Calculations on Fm$\bar{3}$m CaF$_{2}$ (110)/R$\bar{3}$c LaAlO$_{3}$ (10$\bar{1}$4) with r2SCAN+rVV10 with HSE06 band edges yield a valence band lineup (CaF$_{2}$ measured from LaAlO$_{3}$) of -2.84 eV and a conduction band lineup (CaF$_{2}$ measured from LaAlO$_{3}$) of 1.40 eV.
Calculations on BiOCl (001) covered by Ir (001) with r2SCAN+rVV10 (remark: this method failed a lab check: a work of adhesion's change between two substrates) yield an ideal work of separation of 0.65 J/m2, a W$_{ad}$ (capped at 2γ_metal) of 0.65 J/m2 and a θ$_{c}$ of 145 °.
Calculations on P4$_{2}$/mnm GeO$_{2}$ (110) grown on Fm$\bar{3}$m HfO$_{2}$ (110) with r2SCAN+rVV10 yield an ideal work of separation of 1.68 J/m2, a minimum distance across the interface d$_{min}$ of 1.78 Å and an interfacial dipole of 2.92 eV.
Calculations on Pm-3m MgAg(110) on R3c BaB2O4(11-20) with r2SCAN+rVV10 with HSE06 band edges (remark: this method failed a lab check: a barrier's change between two metals on one substrate) yield an E$_{c}$ − E$_{F}$ at the interface of 1.73 eV and an E$_{F}$ − E$_{v}$ at the interface of 4.99 eV.
Calculations on La$_{2}$O$_{3}$ (0001) covered by Al (111) with r2SCAN+rVV10 with HSE06 band edges yield an E$_{c}$ − E$_{F}$ at the interface of 1.48 eV.
Calculations on a vertical In2Se3-tet/WSe$_{2}$ heterostructure of monolayers with r2SCAN+rVV10 with HSE06 band edges yield a conduction band lineup (In$_{2}$Se$_{3}$-tet measured from WSe$_{2}$) of -0.452 eV.
Calculations on R-3c TeO3(01-12) on Cmc21 Si2N2O(110) with r2SCAN+rVV10 with HSE06 band edges yield a valence band lineup (TeO$_{3}$ measured from Si$_{2}$N$_{2}$O) of -0.41 eV and a conduction band lineup (TeO$_{3}$ measured from Si$_{2}$N$_{2}$O) of -3.91 eV.
Calculations on amorphous ZrO$_{2}$ with a MgZr metal gate with DFT-r2SCAN (remark: a learned potential made the glass; this method failed a lab check: effective work function on HfO₂) yield an effective metal work function of 3.623 eV.
With r2SCAN+rVV10, we obtain for corundum-type Al$_{2}$O$_{3}$ (0001) covered by Mg (0001) (remark: this method failed its lab check) an ideal work of separation of 1.34 J/m2, a W$_{ad}$ (capped at 2γ_metal) of 1.33 J/m2 and a θ$_{c}$ of 0 °.
With r2SCAN with HSE06 band edges, we obtain for TaNi$_{2}$Ga deposited on GaP (001) (remark: this method failed its lab check) an E$_{c}$ − E$_{F}$ at the interface of 0.93 eV and an E$_{F}$ − E$_{v}$ at the interface of 1.30 eV.
With DFT-r2SCAN, we obtain for amorphous SiO$_{2}$ with a CoHf metal gate (remark: a learned potential made the glass) an effective metal work function of 3.691 eV, a vacuum work function of the electrode cleaved from the insulator of 3.361 eV and an unrelaxed W$_{ad}$ of 2.435 J/m2.
With r2SCAN+rVV10 with HSE06 band edges, we obtain for R$\bar{3}$m Sr$_{3}$P$_{2}$O$_{8}$ (0001)/Fm$\bar{3}$m ZrO$_{2}$ (111) a valence band lineup (Sr$_{3}$P$_{2}$O$_{8}$ measured from ZrO$_{2}$) of 2.32 eV and a conduction band lineup (Sr$_{3}$P$_{2}$O$_{8}$ measured from ZrO$_{2}$) of 4.86 eV.